Compound & Space group & Theory & Result \\
\hline
LaIr4Ga6 & P-6m2, no. 187 & r2SCAN & mean Bader basin volume V_Bader of La 20.5 Å^3; mean Bader basin volume V_Bader of Ir 21.6 Å^3; mean Bader basin volume V_Bader of Ga 12.9 Å^3 \\
Sr2PaVS6 & P2_1/c, no. 14 & r2SCAN & occupied S 3p band centre relative to the VBM -2.48 eV \\
Zr4IrN2 & Cmcm, no. 63 & r2SCAN & closest Zr–N contact distance 2.26 Å; closest Zr–Ir contact distance 2.64 Å \\
Zr3NiRh2Al3 & P-62m, no. 189 & r2SCAN & magnitude of the Al quadrupole coupling constant 3.06 MHz; highest-frequency Al NQR line 0.863 MHz \\
La4Cu3Zn & Pmm2, no. 25 & r2SCAN & formation enthalpy -0.2 eV/atom \\
NiPdCu2 & Pmmn, no. 59 & r2SCAN & g(EF) 0.56 per eV per atom \\
Li4CrPu3S8 & R-3m, no. 166 & r2SCAN & electron density-of-states effective mass 2.2 mₑ; conduction-band effective DOS at 300 K 8.2e+19 cm⁻³; energy difference from the first conduction band to the next with the same spin 0.28 eV; separation between the spin-up and spin-down conduction band minima 1.00 eV; effective mass (holes) 49 mₑ; density-of-states mass md* for holes 20 mₑ \\
Ce4Pu3O12 & P-1, no. 2 & r2SCAN+U & 5f-projected electron count per Pu site in the occupied bands 4.9; plutonium 5f band centre (filled states only, Fermi level at zero) -2.18 eV; 2p-projected electron count per O site in the occupied bands 4.7; oxygen 2p band centre (filled states only, Fermi level at zero) -4.07 eV \\